According to HSE06 on r²SCAN geometries, an O atom (bonded to 2 In and 1 Zn; 3.03 Å from the defect) at an O vacancy holding two H (charge +2; as one H on metal and a hydroxyl; the missing O was bonded to 2 In, 1 Ga and 1 Zn; nearest metals In at 2.1 Å, Zn at 2.2 Å, In at 2.2 Å, Ga at 2.4 Å and Ga at 3.7 Å) in amorphous indium gallium zinc oxide with an atomic ratio of In:Ga:Zn = 10:1:1 (remark: such values missed their lab check; a learned potential made the glass) has an oxygen-17 quadrupolar coupling C_Q of 4.85 MHz.
At the r2SCAN meta-GGA level, the asymmetric 61° grain boundary (-5 5 -2)/(-1 1 1) in θ-CuAl2 shows an excess volume per unit area of 0.15 Å, a shortest Al–Al interatomic distance of 2.67 Å, a min. Al-Cu interatomic distance, d$_{min}$ of 2.48 Å and a shortest Cu–Cu interatomic distance of 2.39 Å.
At the B2GP-PLYP-D3(BJ)//ωB97X-D3(BJ) level, the ScHCl⁺ + Cl + 2e⁻ channel in electron ionization of gaseous ScHCl$_2$ (remark: not checked against measurements) shows a thermodynamic threshold (T = 0 K) of 12.20 eV.
At the RPBE//rev-vdW-DF2 level, the reaction Rh(CH2CHCH2)3* → Rh(CH2CHCH2)2(CH2CHCH)* + H* on Rh(111) (remark: it probably has a faster way to split) shows a transition-state energy referenced to the vapour-phase reactant of 1.05 eV.